Computed values

SrAu3Ge (C2/m), neutral germanium vacancy, 30 atoms/cell by r2SCAN -> mean outward shift of the defect site's first shell of neighbours -0.176 Å, largest shift of a host atom 0.243 Å
CsCr5Se8 (C2/m), neutral chromium self-interstitial, 28 atoms/cell by optPBE-vdW (remark: doubtful: the moment doesn't fit the electron count, so bands are partly filled on this k-mesh) -> net spin moment of the cell 35.82 μB, largest spin moment on one atom 3.595 μB
ilmenite-type zinc metastannate (R-3), substitutional rhodium on the zinc site, sublattice concentration 1/8 by vdW-DF3-opt2 (remark: doubtful: it includes the strain energy of another functional's geometry) -> substitution energy 2.9 eV
Sb4Te3 (C2/m), Mn substituting for Sb (site 4 of 4), 1 in 24 by r2SCAN+rVV10 (remark: doubtful: the moment doesn't fit the electron count, so bands are partly filled on this k-mesh) -> computed gap between filled and empty levels 0.000 eV